Computed values

A tellurium dopant on a phosphorus site (Te_P) in CuPS [Pnma] (1-in-8 replacement) was studied in LDA, where its density of states within about 0.4 eV of the Fermi energy equals 0.168 states/eV per atom.

Within SCAN+rVV10, a scandium dopant on an yttrium site (Sc_Y) (next to 1 Sn, 6 Y and 7 Zn) in Y6Zn5Sn intermetallic [Immm] (dopant: Sc, 16.7%) is found to have a density of states within about 0.4 eV of the Fermi energy of 0.658 states/eV per atom.

Within r2SCAN+rVV10, an aluminum dopant on a cobalt site (Al_Co) in cobalt palladium selenide Co4PdSe8 [I-4m2] (1-in-8 replacement) is found to have a density of states within about 0.4 eV of the Fermi energy of 0.559 states/eV per atom.

Ni substituting for Co (site 3 of 3) in TaCo3 [I4/mmm] (1 in 24) was studied in optPBE-vdW, where its density of states within about 0.4 eV of the Fermi energy equals 1.247 states/eV per atom.

LaZr8 intermetallic [I4/mmm] was studied in r2SCAN+SOC, where its density of states within about 0.4 eV of the Fermi energy equals 1.342 states/eV per atom.

Neutral nickel on the gold site (Ni_Au) in Ni3Au2CuSn6 intermetallic [P-31m] (36-atom supercell) was studied in HSE06, where its density of states within about 0.4 eV of the Fermi energy equals 0.337 states/eV per atom.

Within PBEsol, BaRhCu2 [R3m] (remark: doubtful: the average over energy may be far from the value at the Fermi level itself, and can even change the other way) is found to have a density of states within about 0.4 eV of the Fermi energy of 0.576 states/eV per atom.

Within rVV10, the silver iridium bromide Ag2IrBr6 [R-3] is found to have a density of states within about 0.4 eV of the Fermi energy of 0.797 states/eV per atom.

Within TM, a neutral interstitial boron atom (B_i) in Ca3Zn intermetallic [Cmcm] (24-atom supercell) is found to have a density of states within about 0.4 eV of the Fermi energy of 0.973 states/eV per atom.

Within PBEsol, a nitrogen dopant on an oxygen site (N_O) (site 1 of 6) in monoclinic BaIrO3 [C2/m] (1-in-18 replacement) is found to have a density of states within about 0.4 eV of the Fermi energy of 0.463 states/eV per atom, a DOS spin polarization near EF of -2.98 %, a total spin moment ms of the cell of 0.649 μ_B and a largest local magnetic moment (spin contribution) of 0.157 μ_B.

A nickel dopant on a copper site (Ni_Cu) in magnesium iridium copper oxide Mg2IrCuO6 [R3] (1-in-4 replacement) was studied in HSE06 (remark: doubtful: the cells may be in different spin or electronic states, so their differences needn't come from the stated change), where its density of states within about 0.4 eV of the Fermi energy equals 0.005 states/eV per atom.

Within WC, Cu3Al [Pmmn] is found to have a density of states within about 0.4 eV of the Fermi energy of 0.302 states/eV per atom.

Ga substituting for Cu in Cu3AsS4 [P-43m] (1 in 12) was studied in HSE06, where its density of states within about 0.4 eV of the Fermi energy equals 0.162 states/eV per atom.

Neutral molybdenum on the tungsten site (Mo_W) (next to 2 Mo and 6 W) in W8Mo intermetallic [I4/mmm] (27-atom supercell) was studied in r2SCAN+SOC, where its density of states within about 0.4 eV of the Fermi energy equals 0.441 states/eV per atom.

Within HSE06, a neutral C vacancy in Sc4C2F [R-3m] (28-atom cell) is found to have a density of states within about 0.4 eV of the Fermi energy of 0.485 states/eV per atom.

Within r2SCAN, Ga substituting for Pd in B2 PdAl [Pm-3m] (12.5% Ga) is found to have a density of states within about 0.4 eV of the Fermi energy of 0.255 states/eV per atom.

A vanadium dopant on a zirconium site in Zr2PtGa2 intermetallic [P4/mbm] (1-in-12 replacement) was studied in r2SCAN, where its density of states within about 0.4 eV of the Fermi energy equals 0.396 states/eV per atom, its DOS spin polarization near EF equals 0.51 % and its largest local magnetic moment (spin contribution) equals 1.902 μ_B.

A cadmium dopant on a zinc site (Cd_Zn) in Pt2CuZn intermetallic [P4/mmm] (1-in-8 replacement) was studied in r2SCAN+SOC (remark: doubtful: the average over energy may be far from the value at the Fermi level itself, and can even change the other way), where its density of states within about 0.4 eV of the Fermi energy equals 0.503 states/eV per atom.

A bismuth dopant on a scandium site (Bi_Sc) in CrB-type ScSi (dopant: Bi, 12.5%) was studied in PBEsol, where its density of states within about 0.4 eV of the Fermi energy equals 0.510 states/eV per atom.

A neutral interstitial oxygen atom (O_i) in NbWCo4 intermetallic [P-3m1] (36-atom supercell) was studied in r2SCAN+rVV10, where its density of states within about 0.4 eV of the Fermi energy equals 1.274 states/eV per atom.

1T-TiSe2 [P-3m1] was studied in rev-vdW-DF2, where its density of states within about 0.4 eV of the Fermi energy equals 0.344 states/eV per atom.

Ta5BGe3 [P63/mcm] was studied in rev-vdW-DF2, where its density of states within about 0.4 eV of the Fermi energy equals 0.425 states/eV per atom.

A neutral missing sulfur atom (V_S) (site 5 of 5) in hafnium titanium sulfide HfTi4S10 [P-3m1] (45-atom supercell) was studied in rVV10, where its density of states within about 0.4 eV of the Fermi energy equals 0.378 states/eV per atom.

A molybdenum dopant on a ruthenium site (Mo_Ru) in B2 TiRu [Pm-3m] (1-in-16 replacement) was studied in HSE06, where its density of states within about 0.4 eV of the Fermi energy equals 0.189 states/eV per atom.

Within r2SCAN+rVV10, Li substituting for Pd in Ti2Pd2Ni2InAl [P-4m2] (1 in 8) is found to have a density of states within about 0.4 eV of the Fermi energy of 0.693 states/eV per atom.

LaAu5Ga2Sn [P4/mmm] was studied in mBEEF, where its density of states within about 0.4 eV of the Fermi energy equals 0.384 states/eV per atom.

Within HSE06, a magnesium dopant on a tin site (Mg_Sn) in Cu3Sn intermetallic [P63/mmc] (1-in-6 replacement) is found to have a density of states within about 0.4 eV of the Fermi energy of 0.234 states/eV per atom.

the scandium iridium ruthenium arsenide ScIrRuAs2 [F222] was studied in r2SCAN, where its density of states within about 0.4 eV of the Fermi energy equals 0.435 states/eV per atom and its ΔH_mix relative to ScRu2As2 (I4/mmm) and ScIr2As2 (I4/mmm) equals -22.75 meV atom⁻¹.

Within r2SCAN, a manganese dopant on an iron site (Mn_Fe) in quadruple perovskite YFe4Cu3O12 [Im-3] (1-in-8 replacement) (remark: doubtful) is found to have a density of states within about 0.4 eV of the Fermi energy of 0.144 states/eV per atom, a DOS spin polarization near EF of -0.85 %, a total spin moment ms of the cell of 26.92 μ_B and a largest local magnetic moment (spin contribution) of 3.786 μ_B.

A zinc dopant on a gallium site (Zn_Ga) in Y5Ir2Ga intermetallic [Fmmm] (1-in-4 replacement) was studied in r2SCAN+SOC, where its density of states within about 0.4 eV of the Fermi energy equals 0.836 states/eV per atom.

Within HSE06, an iron dopant on an arsenic site (Fe_As) in Ag3AsO4 [P-43n] (1-in-4 replacement) is found to have a density of states within about 0.4 eV of the Fermi energy of 0.118 states/eV per atom, a DOS spin polarization near EF of 99.25 %, a total spin moment ms of the cell of 3 μ_B and a largest local magnetic moment (spin contribution) of 2.990 μ_B.

Within r2SCAN+SOC, a bismuth dopant on a tin site (Bi_Sn) in yttrium indium tin selenide YIn2SnSe4 [P2/m] (1-in-4 replacement) is found to have a density of states within about 0.4 eV of the Fermi energy of 0.221 states/eV per atom.